Calculated properties

Task: estimate the PET-MAD-S 1.6 (machine-learned potential) result for Ba₂GaTaO₆ (Fm-3m).
Answer: minimum optical phonon frequency ω_min at the Γ point (imaginary modes negative) 137.4 cm⁻¹